DFT results

At the PBE0-D3(BJ)/SMD//B3LYP-D4 with 12 explicit outer waters level, the aqueous equilibrium [Ce(H2PO4)(H2O)8]³⁺ ⇌ [Ce(H2PO4)(OH)(H2O)6]²⁺ + H2O + H⁺ (ligand, in any protonation state: phosphate) (remark: the same calculation in ωB97M-V/SMD missed its lab check; the method's mean absolute error on like measurements is 2.2 log units) shows a −log K$_{a}$ at 25 °C of -4.2. According to r²SCAN+rVV10//rev-vdW-DF2, MoO2(NH) adsorbed on Mo/N-terminated β-Mo2N(001) (remark: the same calculation in rev-vdW-DF2 missed its lab check) has a formation energy relative to Mo(s), NH$_{3}$(g), H$_{2}$O(g) and H$_{2}$(g) of -2.55 eV.